First-principles data

tetragonal Ga2 Si1 Te1 (space group No. 122) was studied in DFT (r2SCAN), where its calculated least direct gap equals 1.22 eV.